Calculated properties

With PBEsol on rescaled r2SCAN geometries, we obtain for migration of the C interstitial in TiSi2 in Cmcm, orthorhombic (remark: not checked against measurements) an energy barrier to diffusion parallel to the (010) plane uncorrected for zero-point vibrations of 1.75 eV and an activation energy for migration in the (010) plane including r2SCAN zero-point energy of 1.71 eV.